First-principles data

Compound, Symmetry, System, Theory, Result, lab value
Na2Cu2ZrS4, C2/m, -, GW (G0W0@HSE06), computed minimum direct energy gap 1.11 eV; computed band gap with SOC 1.11 eV; computed minimum vertical band gap in the presence of SOC 1.11 eV, -
tetragonal barium copper sulfur fluoride (BaCuSF), P4/nmm, on the r2SCAN structure, "G0W0@r²SCAN, plus r²SCAN's shift by spin-orbit coupling", computed minimum direct energy gap 3.13 eV, "band gap 3.2 eV (298 K, bulk sample, undoped)"
La2Ti2O7, P21, on the r2SCAN structure, G0W0@PBE, computed minimum direct energy gap 4.62 eV, band gap 3.8 eV (monoclinic perovskite)
tetragonal ordered CuGa0.5Al0.5Se2, I-4, -, GW (G0W0@r²SCAN), computed minimum direct energy gap 1.86 eV; computed band gap with SOC 1.84 eV; computed minimum vertical band gap in the presence of SOC 1.84 eV, "CuGa0.5Al0.5Se2 (alloy): band gap 2.21 eV (single crystal, 10 K, from A exciton series, wavelength-modulated reflectivity)"
orthorhombic ordered Mg0.25Cd0.5Zn0.25O, Imma, -, GW (G0W0@r²SCAN), computed minimum direct energy gap 2.33 eV; computed band gap with SOC 2.33 eV; computed minimum vertical band gap in the presence of SOC 2.33 eV, -
rhombohedral Ce2SnAt2, R-3m, -, HSE, computed minimum direct energy gap 0.52 eV, -
monoclinic Ba(O2)3, C2/c, -, GW (G0W0@r²SCAN), computed minimum direct energy gap 1.61 eV; computed band gap with SOC 1.57 eV; magnitude of the valence-band-edge exchange splitting 0.88 eV; absolute energy difference between the majority- and minority-spin CBMs 4.24 eV; Z factor at the valence band edge 0.53; Z(CBM) 0.48, -
cubic cesium silver indium chloride, -, on the r2SCAN+rVV10 structure, G0W0@PBE, computed minimum direct energy gap 3.01 eV, -